Simulation summary

| formula | symmetry | case | experimental value | method | remark | result |
|---|---|---|---|---|---|---|
| ThNAt | P4/nmm, #129 | - | - | optB86b-vdW | - | mean electron mass 0.78 m_e |
| Ca2Mg3Ag intermetallic | P63/mmc, #194 | (10-10) face, 5.3 Å thick film | - | DFT-PBEsol | - | surface energy 0.7 J/m2 |
| sodium magnesium zirconium selenide Na2MgZrSe4 | P2/m, #10 | - | - | MS2 | - | calculated widest gap near the Fermi level 0.967 eV; calculated gap between filled and empty levels 0.967 eV |
| delta′-niobium mononitride | P63/mmc, #194 | La(Nb), 1 in every 18 substituted | - | MACE-MPA-0 (machine-learned potential) | - | substitution energy 0.8 eV |
| Sc2PTe2 | R-3m, #166 | 2D slab, layer number N = 1 | - | DFT (LDA) | - | calculated band gap 0.0 eV |
| VW2Cr3 intermetallic | P4/mmm, #123 | (1 1 0) face, 8.4 Å thick film | - | MACE-MPA-0 (machine-learned potential) | - | surface energy 2.9 J/m2 |
| yttrium silver zirconium sulfide YAgZrS4 | Imma, #74 | - | - | DFT (r2SCAN) | - | mean electron mass 0.37 m_e |
| rubidium magnesium chromium bromide RbMgCrBr6 | P312, #149 | (11-20) face, 13.3 Å thick film | - | r²SCAN+rVV10 | - | largest spin moment on one atom 2.960 μB |
| BaAuZnIn | R3m | - | - | optPBE-vdW | - | density of states within about 0.2 eV of the Fermi level 0.755 states/eV per atom; mean Fermi velocity 3.885 10⁵ m/s |
| FeB-type TiSi | Pnma | (110) surface, 7.9 Å film | - | vdW-DF-cx | - | work function 3.9 eV |
| calcium titanium iridium germanide CaTiIr2Ge | I-4m2, #119 | V(Ir)×, 25-atom cell, chemical potentials of the pure elements | - | DFT (LDA) | doubtful: it includes the strain energy of another functional's geometry | defect formation energy 2.4 eV |
| Sr2Ca6SiGe3 | Pm | - | - | hybrid DFT (HSE06) | - | energy of mixing from SrCa3Ge2 and SrCa3Si2 in the Pmc21 structure 0.336 meV/atom |
| Y3RuAl3Sn2 intermetallic | P31m, #157 | V(Y)×, 27-atom supercell | - | DFT-PBEsol | - | density of states within about 0.4 eV of the Fermi level 0.483 states/eV per atom |
| palladium phosphide Pd2P | P31m, #157 | V(P)× (site 2 of 2), 27-atom cell, P-rich growth conditions | - | DFT-PBEsol | - | defect formation energy 0.2 eV |
| FeZn2 intermetallic | Cmcm, #63 | (0 0 1) face, 10.5 Å thick film | - | hybrid DFT (HSE06) | - | net moment 1.0 μB/atom |
| PtSbAs | P213, #198 | - | - | DFT (r2SCAN) | - | volume 20 Å³/atom |
| UPb2TeO8 | P21/c | (001) surface, 4.0 Å film | - | LDA+U | - | ionization energy 6.2 eV |
| SnS2 | Pa-3 | - | - | SevenNet-0 (machine-learned potential) | - | volume 22 Å³/atom |
| Al2AsSb | P3m1 | (11-20) surface, 10.4 Å film | - | hybrid DFT (HSE06) | - | electron affinity 3.7 eV |
| YbH2O2Cl | P21/m, #11 | F(Cl), 1 in every 4 substituted | - | DFT (r2SCAN) | - | density of states within about 0.4 eV of the Fermi level 2.021 states/eV per atom |
| IrCoNiAl3 intermetallic | Amm2, #38 | (0 1 0) face, 8.2 Å thick film | - | DFT (r2SCAN) | - | net moment 0.2 μB/atom |
| CdIn2Se4 (cadmium indium selenide) | I-42m, #121 | - | CdIn2Se4 (α, P-42m): band gap 1.55 eV (indirect, photoconductivity) | hybrid DFT (HSE06) | - | calculated widest gap near the Fermi level 1.739 eV; calculated gap between filled and empty levels 1.739 eV |
| Sc3In3Ga2N8 | C2/m | S substituting for N (site 5 of 5), 1 in 24 | - | PET-OMat-S (machine-learned potential) | - | substitution energy 0.5 eV |
| zirconium copper phosphide Zr4CuP | P4/mcc, #124 | Zr(Cu)×, 24-atom cell, chemical potentials of the pure elements | - | DFT (r2SCAN) | - | defect formation energy 1.2 eV |